Computed values

Crystal & Case & Method & Remark & Result \\
\hline
substrate-free HfO$_{2}$ film 3 cation layers thick, cut parallel to the ($\bar{1}$11) plane of the monoclinic P21/c crystal & equilibrium in-plane lattice, per-area values based on the as-cut area, adsorbate-free & r2SCAN+rVV10 & not checked against measurements; the k-mesh can miss a band edge & ionisation energy (mean of both faces) 6.91 eV; electron affinity (mean of both faces) 2.53 eV; calculated band gap (counting any surface states) 4.37 eV \\
isolated slab with 8 metal-atom layers built from bulk P42/nmc Hf$_{0.5}$Zr$_{0.5}$O$_{2}$ in the (100) orientation & indexed with a = 3.6 Å, b = 3.6 Å, c = 5.2 Å, Hf and Zr on alternating planes, each surface with 1 × (2 F in place of one O) per 37 Å² & one-shot HSE06 on r2SCAN+rVV10 orbitals and geometries & this method missed its lab check; it may have no barrier to the lower form; only metastable; the k-mesh can miss a band edge & ionisation energy (from the bulk band edge, mean of both faces) 9.08 eV \\
polar o-phase (Pca21) ZrO$_{2}$ (111) film with 10 layers of metal ions and vacuum on both sides & polar axis along c, 4 H$_{2}$O adsorbed on each surface and 1 H⁺ transferred from the positive to the negative surface per 46 Å² cell & one-shot HSE06 on r2SCAN+rVV10 orbitals and geometries & this method missed its lab check; some molecules are loosely bound and turn easily; sensitive to the arrangement of H; the k-mesh can miss a band edge & ionisation energy (from the bulk band edge, polarization's positive face) 7.09 eV; ionisation energy (from the bulk band edge, polarization's negative face) 6.05 eV \\